gas-phase ion-pair formation e⁻ + Sn(iPr)(NMe2)2 → Sn(iPr)(NMe2)⁺ + NMe2⁻ + e⁻
functional: ωB97M-V//ωB97X-D3(BJ)
remark: not checked against measurements
thermochemical threshold energy at 0 K: 7.88 eV

gas-phase DEA reaction HfF3(OH) + e⁻ → HfF2(OH)⁻ + F
functional: ωB97M-V//ωB97X-D3(BJ)
remark: not checked against measurements
thermochemical threshold energy at 0 K: 6.01 eV

gas-phase negative ion formation via e⁻ + InF(NH2)2 → In(NH2)2 + F⁻
functional: CCSD(T)//ωB97X-D3(BJ)
remark: not checked against measurements
thermochemical threshold energy at 0 K: 1.61 eV

dissociative (e,2e) reaction of gas-phase GeOCl2 leading to neutral GeCl2 and the O⁺ ion
functional: B2GP-PLYP-D3(BJ)//ωB97X-D3(BJ)
remark: not checked against measurements
thermochemical threshold energy at 0 K: 16.99 eV

gas-phase dissociative ionization e⁻ + CF3CH=CHF → CF3 + CHF=CH⁺ (rearranged) + 2 e⁻, parent molecule: (E)-1,3,3,3-tetrafluoropropene
functional: r2SCAN-D4//ωB97X-D3(BJ)
thermochemical threshold energy at 0 K: 13.15 eV

gas-phase DI channel e⁻ + BI2 → 2e⁻ + BI⁺ + I
functional: PBE0-D3(BJ)//ωB97X-D3(BJ)
remark: not checked against measurements
thermochemical threshold energy at 0 K: 11.52 eV

formation of the TaF3⁺/Cl⁻ ion pair in electron collisions with free TaF3Cl molecules
functional: ωB97M-V//ωB97X-D3(BJ)
remark: not checked against measurements
thermochemical threshold energy at 0 K: 8.78 eV

dissociative (e,2e) reaction of gas-phase InF(NH2)2 leading to neutral In(NH2)2 and the F⁺ ion
functional: CCSD(T)//ωB97X-D3(BJ)
remark: not checked against measurements
thermochemical threshold energy at 0 K: 22.28 eV

the gas-phase dissociative electron attachment e⁻ + GeEt3 → GeEt2 + C2H5⁻
functional: PBE0-D3(BJ)//ωB97X-D3(BJ)
remark: not checked against measurements
thermochemical threshold energy at 0 K: 2.35 eV

the gas-phase dissociative electron attachment e⁻ + InCl2(StBu) → InCl2⁻ + StBu
functional: r2SCAN-D4//ωB97X-D3(BJ)
remark: not checked against measurements
thermochemical threshold energy at 0 K: -0.42 eV

gas-phase dissociative ionization e⁻ + Ni(CO)2(SMe2) → Ni(CO)(SMe2)⁺ + CO + 2 e⁻
functional: r2SCAN-D4//ωB97X-D3(BJ)
remark: not checked against measurements; the double hybrid and the other functionals disagree
thermochemical threshold energy at 0 K: 8.77 eV

gas-phase dissociative ionization e⁻ + ReO(OMe) → ReO⁺ + OCH3 + 2 e⁻
functional: r2SCAN-D4//ωB97X-D3(BJ)
remark: not checked against measurements; a ground state's spin is unsure
thermochemical threshold energy at 0 K: 13.00 eV

formation of the SeF3⁺/O⁻ ion pair in electron collisions with free SeOF3 molecules
functional: r2SCAN-D4//ωB97X-D3(BJ)
remark: not checked against measurements
thermochemical threshold energy at 0 K: 10.31 eV

the gas-phase dissociative electron attachment e⁻ + IrH(CO) → Ir(CO)⁻ + H
functional: B2GP-PLYP-D3(BJ)//ωB97X-D3(BJ)
remark: not checked against measurements
thermochemical threshold energy at 0 K: 1.22 eV

gas-phase dissociative ionization e⁻ + InCl3(NCMe) → InCl3⁺ + MeCN + 2 e⁻, NCMe: acetonitrile
functional: ωB97M-V//ωB97X-D3(BJ)
remark: not checked against measurements
thermochemical threshold energy at 0 K: 11.95 eV

gas-phase dissociative ionization e⁻ + HfCl3(OSiMe3) → HfCl2(OSiMe3) + Cl⁺ + 2 e⁻
functional: ωB97M-V//ωB97X-D3(BJ)
remark: not checked against measurements
thermochemical threshold energy at 0 K: 18.32 eV